First-principles data

We ran DFT (r2SCAN) on rhombohedral KBaOF [R3m, no. 160] and found that its energy above hull is 58 meV/atom, its cohesive energy is 4.44 eV/atom and its density is 4.20 g/cm³.